DFT results

amorphous InGaZnO4, O atom (bonded to 1 In, 1 Ga and 2 Zn; 3.69 Å from the defect) at an O vacancy holding two H (charge +2; as one H on metal and a hydroxyl; the missing O was bonded to 2 In and 1 Ga; nearest metals Ga at 1.8 Å, In at 2.1 Å, In at 3.0 Å, Ga at 3.7 Å and Ga at 3.7 Å); r²SCAN (remark: not checked against measurements; a learned potential made the glass; without the cell's charged background, about 0.2 eV higher per unit of positive charge; with the core hole its sign may differ); initial-state chemical shift of the O 1s binding energy from its mean in the defect-free film 0.41 eV; initial-state ΔBE(O 1s) vs. the same atom without the defect 0.15 eV